First-principles data

V_O near the GeO₂/Ge(001) interface, a-GeO₂ side, 0.4 Å from interface 1, site with 2 Ge nearest neighbors | TASK (remark: one site in one model; shallow levels aren't counted) | stable charge state throughout the Ge band gap: 0.00 e